Computed values

gas-phase electron-impact dissociative ionization e + SiCl3(OSiH3) → SiCl2(OSiH3)⁺ + Cl + 2e / PBE0-D3(BJ)//ωB97X-D3(BJ) (remark: not checked against measurements) / reaction threshold energy from thermochemistry at 0 K: 12.07 eV
hydroxylated monoclinic HfO2(-111), with 2.3 terminal OH and 2.3 bridging OH per nm², reaction O-H* + AlMe2Cl → O-AlMeCl* + CH4 (first ligand exchange), 1.31 nm² cell / r2SCAN+rVV10 / TS bond length of the new H-C bond: 1.53 angstrom / TS bond length of the new Al-O bond: 1.89 angstrom / TS bond length of the scissile O-H bond: 1.14 angstrom / TS bond length of the scissile Al-C bond: 2.17 angstrom / lower limit of the transition-state imaginary vibrational frequency: 1014 1/cm